Simulation summary

trigonal In2As2TeSSe4 (P3m1) (2/2 superlattice) was studied in HSE06 hybrid DFT, where its calculated electronic band gap equals 0.41 eV. A freestanding sheet of In2O was studied in r²SCAN+D4, where its calculated electronic band gap equals 0.00 eV. Within HSE06 hybrid DFT, orthorhombic Mo2FeCoIr4 (Pmmm) (1/1 superlattice) is found to have a ΔE_f of 0.09 eV/atom. tetragonal AuCuAgS2 (P4/mmm) (1/1 superlattice) was studied in MS0, where its density of electronic states g(E) within roughly 0.4 eV on either side of the Fermi level equals 0.206 states/eV per atom. Within MACE-MPA-0 (machine-learned potential), tetragonal Ni2Al (I4/mcm) is found to have a ΔE_f of -0.22 eV/atom. monoclinic CoPt3Al2 (Cm) was studied in OFR2, where its density of electronic states g(E) within roughly 0.4 eV on either side of the Fermi level equals 0.587 states/eV per atom, its spin polarization near the Fermi level equals -27.82 % and its maximum local spin moment equals 1.166 Bohr magnetons. Nb6CoRh (Pm-3) (1 + 1 superlattice) was studied in DFT-LDA, where its density of electronic states g(E) within roughly 0.4 eV on either side of the Fermi level equals 0.997 states/eV per atom. Within DFT (PBEsol), tetragonal Cu2AlFeS4 (I-4) is found to have a ΔE_f of -0.56 eV/atom. Within r²SCAN+rVV10, rhombohedral Cr3Mo3Ge2 (R-3) (2/2 superlattice) is found to have a volume per atom of 13.4 Å³/atom. hexagonal Sc2Al (P6_3/mmc) was studied in rVV10, where its density of electronic states g(E) within roughly 0.4 eV on either side of the Fermi level equals 1.153 states/eV per atom. LaZrScSi (Amm2) (1 + 1 superlattice) was studied in r2SCAN meta-GGA, where its ΔE_f equals -0.46 eV/atom. orthorhombic BaSrIr2 (Pmc2_1) was studied in PET-OMAD-S (machine-learned potential), where its volume per atom equals 28.5 Å³/atom. hexagonal FrCdAs (P-6m2) was studied in r²SCAN-L, where its volume per atom equals 36.5 Å³/atom. orthorhombic Hf4Ir3Rh3 (Cmmm) (1/1 superlattice) was studied in r2SCAN meta-GGA, where its ρ equals 15.90 g cm⁻³, its average nearest-neighbor distance ⟨d_NN⟩ equals 2.699 Å, its lattice parameter a equals 4.664 Å, its lattice parameter b equals 15.34 Å, its c equals 4.670 Å and its mean Rh–neighbor distance (14 nearest neighbors) equals 2.982 Å. LiBSe2 (I-42d) was studied in DFT-LDA, where its ΔE_f equals -0.57 eV/atom. monoclinic Mg3Cd3S2Te4 (Cm) was studied in r2SCAN meta-GGA, where its volume per atom equals 30.4 Å³/atom.